According to r2SCAN, Gd2Re2Si2B (space group C2/m) has a formation energy relative to the convex hull of 9 meV/atom.

At the r2SCAN level, Na3MnH6 (space group Fm-3m) shows a formation energy relative to the convex hull of 14 meV/atom, a cohesion energy of 2.24 eV per atom and a ρ_calc of 2.03 g/cc.

According to r2SCAN, MgIn19 (space group P4/mmm) has a formation energy relative to the convex hull of 22 meV/atom.

According to r2SCAN, VGaAl (space group I4/mmm) has a formation energy relative to the convex hull of 81 meV/atom.

At the r2SCAN+rVV10 level, NaTeCl6 (space group C2/m) shows a formation energy relative to the convex hull of 68 meV/atom, a cohesion energy of 2.44 eV per atom, a ρ_calc of 2.78 g/cc and a formation energy E_f calculated with spin–orbit coupling (SOC) of -0.990 eV per atom.

At the r2SCAN+U level, Ag2NiCoF7 (space group Imma) shows a formation energy relative to the convex hull of 0.0 meV/atom and a ρ_calc of 5.45 g/cc.

According to r2SCAN, In3Ga (space group Pmmn) has a formation energy relative to the convex hull of 51 meV/atom.

According to r2SCAN, In3Ga2 (space group C2/c) has a formation energy relative to the convex hull of 58 meV/atom.

According to r2SCAN, Ti2MnFe3 (space group P63/mmc) has a formation energy relative to the convex hull of 18 meV/atom.

According to r2SCAN, Ba5Si2Sb (space group I4/mcm) has a formation energy relative to the convex hull of 0.0 meV/atom, a cohesion energy of 3.50 eV per atom, a DOS at the Fermi level of 0.02 per eV per atom, an unenhanced Sommerfeld coefficient γ of 0.40 mJ/(mol K²) and a formation energy E_f calculated with spin–orbit coupling (SOC) of -0.746 eV per atom.

According to r2SCAN, Ti5Mn4Pt (space group P4/mmm) has a formation energy relative to the convex hull of 31 meV/atom.

According to r2SCAN, V4GaAl4 (space group I4/mmm) has a formation energy relative to the convex hull of 105 meV/atom.

At the r2SCAN+U+rVV10 level, LiPbCu2Cl6 (space group C2) shows a formation energy relative to the convex hull of 89 meV/atom, a ρ_calc of 3.92 g/cc and a formation energy E_f calculated with spin–orbit coupling (SOC) of -1.085 eV per atom.

At the r2SCAN+U level, Na2BiNi2O6 (space group C2/m) shows a formation energy relative to the convex hull of 39 meV/atom.

According to r2SCAN+rVV10, Rb2PuBr4Cl2 (space group C2/m) has a formation energy relative to the convex hull of 4 meV/atom.

According to r2SCAN, Rb2KHg3F12 (space group P-1) has a formation energy relative to the convex hull of 22 meV/atom, a cohesion energy of 2.70 eV per atom, a ρ_calc of 5.03 g/cc and a formation energy E_f calculated with spin–orbit coupling (SOC) of -1.915 eV per atom.